DFT results

Within PBEsol, neutral vanadium on the manganese site in V$_{5}$MnSi$_{2}$ (P-4m2) (32 atoms per supercell) is found to have an electronic density of states near the Fermi level (within about 0.4 eV) of 0.989 states/eV per atom. Within PBEsol, neutral Ir$_\text{Al}$ (next to 3 Ir) in IrAg$_{2}$CuAl$_{4}$ (P3m1) (32 atoms per supercell) is found to have an electronic density of states near the Fermi level (within about 0.4 eV) of 0.294 states/eV per atom. Within AM05, Ni$_\text{Nb}$ in L12 NbRu$_{3}$ (Pm-3m) (on 1 of 8 sublattice sites) is found to have an electronic density of states near the Fermi level (within about 0.4 eV) of 1.092 states/eV per atom. Ta$_\text{Pt}$ in L12 Pt$_{3}$Ag (on 1 of 24 sublattice sites) was studied in HSE06, where its electronic density of states near the Fermi level (within about 0.4 eV) equals 0.531 states/eV per atom. Within SCAN+rVV10, Rh2AgSe4 (I41/amd) is found to have an electronic density of states near the Fermi level (within about 0.4 eV) of 0.487 states/eV per atom. Within OFR2, ScPdGe (P31m) is found to have an electronic density of states near the Fermi level (within about 0.4 eV) of 0.535 states/eV per atom. Within HSEsol, La$_{4}$SnSbSe$_{2}$ (P2/m) (remark: doubtful) is found to have an electronic density of states near the Fermi level (within about 0.4 eV) of 0.259 states/eV per atom. Neutral Zr$_\text{Pd}$ (site 2 of 5) in ZrPd$_{14}$In (P4/mmm) (32 atoms per supercell) was studied in HSE06, where its electronic density of states near the Fermi level (within about 0.4 eV) equals 0.494 states/eV per atom.